1. cubic Ni1 V3 (Pm-3n, no. 223): N12 density of states within about 0.4 eV of the Fermi level 1.389 states/eV per atom
2. monoclinic Cu2 K1 Se4 Ta1 (Pm, no. 6), neutral O interstitial, 32-atom cell: DD-r²SCANH calculated widest gap near the Fermi level 2.836 eV, calculated gap between filled and empty levels 2.836 eV
3. monoclinic Bi1 Mo1 Ti4 (C2/m, no. 12): r²SCAN+SOC (remark: doubtful: it includes the strain energy of another functional's geometry) formation energy -0.12 eV/atom
4. triclinic Bi4 Cs3 H4 Rb1 (P1, no. 1): DFT-r2SCAN volume 36.6 Å³/atom
5. monoclinic Cs1 In2 O2 Rb1 (Cm, no. 8), (0 1 0)-oriented surface, 5.3 Å film: DFT-r2SCAN (remark: doubtful: the cells may differ in a second way, such as a distortion that only some of them made, so their differences needn't come from the stated change) surface energy 0.30 J/m2
6. tetragonal Au2 Mg1 Sc3 (P4/mmm, no. 123), neutral Au antisite on the Sc site (14-fold site), 54-atom cell: DFT-r2SCAN density of states within about 0.4 eV of the Fermi level 0.728 states/eV per atom
7. hexagonal Co6 Ir1 Ni1 (P-6m2, no. 187): DFT-r2SCAN density of states within about 0.4 eV of the Fermi level 0.782 states/eV per atom, spin polarisation near the Fermi level -55.64 %, largest spin moment on one atom 1.931 μB
8. monoclinic Ag1 Cl7 Cs2 (C2/m, no. 12), neutral Cl vacancy defect (2-fold site), 30-atom cell, from the pure elements: DFT-HSE06 (remark: doubtful: it includes the strain energy of another functional's geometry) formation energy 0.74 eV
9. Co4NiAl3 (R3m): DFT-r2SCAN magnetic moment 0.84 μB/atom
10. orthorhombic Mg1 Ni1 O3 (Pnma, no. 62): DFT-HSE06 calculated band gap 1.10 eV
11. rhombohedral Al2 La2 Se1 (R-3m, no. 166), (11-20)-oriented surface, 8.7 Å film: r²SCAN+D4 density of states within about 0.2 eV of the Fermi level 0.593 states/eV per atom
12. tetragonal Ca5 Ga1 Ge2 (I4/mcm, no. 140), neutral Ge antisite on the Ga site, 32-atom cell: DFT-r2SCAN mean outward shift of the defect site's first shell of neighbours -0.036 Å, largest shift of a host atom 0.046 Å